First-principles data

r²SCAN run on hexagonal TaN (tantalum nitride) (space group P-62m), (10-10) surface, 15.1 Å thick film finished: electronic density of states near the Fermi level (within about 0.2 eV) = 0.301 states/eV per atom
vdW-DF-cx run on cubic NbRu2Al (space group Fm-3m) finished: electronic density of states near the Fermi level (within about 0.2 eV) = 0.084 states/eV per atom